Relaxed structures from a DFT study of the aqueous cleavage of the Ge-Si bond of Ge(OH)F2-SiH3 (a cluster model of SiGe) by OH⁻; 3 further explicit waters

They can include metastable forms and fragments. Learned potentials proposed many of the starting structures.

The reactants' complex (2 F, 1 Ge, 11 H, 5 O and 1 Si atoms, charge -1, singlet), relaxed in B3LYP-D4 in a continuum of water:
20
pbc="F F F"
O -0.876 -0.032 -1.392
Ge 0.228 -1.313 -1.139
F -0.31 -2.266 0.316
F -0.11 -2.598 -2.361
Si 2.602 -1.051 -0.955
O 0.819 1.644 1.863
O -1.068 -0.405 2.343
O 0.254 2.305 -0.807
O -2.765 0.506 0.375
H -0.434 2.983 -0.87
H 3.073 -0.37 -2.183
H 2.866 -0.233 0.248
H 3.196 -2.402 -0.83
H 0.181 0.921 2.053
H -0.711 -1.166 1.85
H -2.086 0.262 -0.326
H 0.622 1.907 0.935
H -0.197 1.446 -1.065
H -3.519 -0.08 0.213
H -1.765 -0.059 1.733

The products' complex (2 F, 1 Ge, 11 H, 5 O and 1 Si atoms, charge -1, singlet), relaxed in B3LYP-D4 in a continuum of water:
20
pbc="F F F"
O 0.244 1.296 -2.467
Ge 1.146 0.871 -0.973
F -0.485 0.585 -0.061
F 2.736 1.178 -1.853
Si -2.437 -1.671 -1.093
O -0.554 -0.599 2.369
O 1.649 -0.825 -0.66
O 1.525 2.146 0.248
O 1.664 1.097 2.87
H -0.708 1.187 -2.316
H -3.345 -2.74 -1.585
H -3.089 -0.983 0.046
H -1.164 -2.292 -0.656
H -0.315 -1.528 2.236
H 0.943 -1.304 -0.197
H -2.189 -0.713 -2.196
H -0.585 -0.217 1.464
H 2.374 2.562 0.026
H 1.661 1.502 1.976
H 0.93 0.448 2.822

An intermediate (2 F, 1 Ge, 11 H, 5 O and 1 Si atoms, charge -1, singlet), relaxed in B3LYP-D4 in a continuum of water:
20
pbc="F F F"
O 0.986 -1.054 1.031
Ge -0.386 -1.141 -0.17
F 0.602 0.107 -1.244
F -1.345 -2.269 1.04
Si -0.422 -2.666 -2.008
O -1.636 0.164 0.077
O 0.507 2.824 -1.302
O -0.715 2.522 1.245
O 1.675 1.36 2.118
H 0.784 -1.64 1.778
H 0.981 -2.998 -2.361
H -1.074 -1.992 -3.158
H -1.161 -3.906 -1.669
H -2.351 -0.195 0.627
H 0.581 1.848 -1.37
H 0.071 2.933 -0.429
H -1.106 1.704 0.861
H 0.131 2.202 1.634
H 2.411 1.713 1.596
H 1.468 0.485 1.704
